| Compound | Symmetry | System | Method | Result | observed |
|---|---|---|---|---|---|
| PbMg12Cd3Te16 | I-43m, no. 217 | - | HSEsol | E_f -0.87 eV atom⁻¹ | - |
| CrB-type SrSi | - | (010) slab | DFT (r2SCAN) | adsorption energy of intact NH3 (r²SCAN) -0.63 eV | - |
| SrTi5O11 | P21/c | - | DFT (r2SCAN) | E_f -3.36 eV atom⁻¹ | - |
| Ga2SnTe | I-42d, no. 122 | - | DFT (r2SCAN) | density ρ 5.35 g/cm³; decomposition energy ΔEd (compound minus competing phases) 36 meV/atom; E_coh per atom 2.99 eV atom⁻¹ | - |
| manganochromite (MnCr2O4) | - | - | r2SCAN+rVV10 | density ρ 5.02 g/cm³; decomposition energy ΔEd (compound minus competing phases) -35 meV/atom; E_coh per atom 5.59 eV atom⁻¹ | density = 4.9 g/cm³ (spinel, X-ray density) |
| Mg3Hg2Se5 | I-4m2, no. 119 | compare: mixture | RPBE against the same mixture relaxed again | RPBE formation energy with respect to the mixture of competing phases -3 meV/atom | - |
| D0a NbPt3 | - | (021) slab | r2SCAN+rVV10 | work function φ 5.13 eV | - |
| Zr2GeTe | R3m, no. 160 | - | DFT (r2SCAN) | average volume per atom 22.7 Å3/atom | - |
| SrCaSi | Pnma, no. 62 | - | an optimally tuned hybrid (PBE-based, with a spin-orbit correction) | calculated energy difference ΔEg between the smallest direct and fundamental band gaps using the optimally tuned (OT) hybrid 0.02 eV | - |
| K2FeF5 | C2/m, no. 12 | - | r2SCAN+U | max. atomic moment 4.03 μB; Js 0.00 T; energy gain of the FM state over the most stable alternative spin configuration -39 meV per magnetic atom | K2FeF5 (Pna21): ordered moment = 3 μB (for Fe, extrapolated to 0 K) |
| Y2Fe5Ni3B2 | P6mm, no. 183 | - | DFT (r2SCAN) | magnetic moment 0.00 μ_B/atom | - |
| double perovskite La2MgGeO6 | - | - | derived from HSE06, and from the study of doping limits (r2SCAN, against HSE06's band edges) | energy difference between the n-type and p-type doping limits 2.67 eV | - |
| B1 BaSe | - | start: r²SCAN | G0W0@r2SCAN | smallest vertical quasi-particle gap at the G₀W₀ level with an r²SCAN reference 3.80 eV; offset of the smallest direct gap above the band gap in G0W0 starting from r2SCAN 0.22 eV | smallest direct gap = 3.66 eV (NaCl structure, 2 K, at X) |
| Sr2PtGe | Cmcm, no. 63 | (100) slab, sites: 2 | RPA, on RPBE's structures | CO adsorption energy (RPA) -0.75 eV | - |
| MgNb3Ru4 | Im-3m, no. 229 | - | DFT (r2SCAN) | bulk modulus B 231 GPa | - |
| alpha-BaCaAlF7 | - | (001) slab | DFT (r2SCAN) | IP 7.62 eV | - |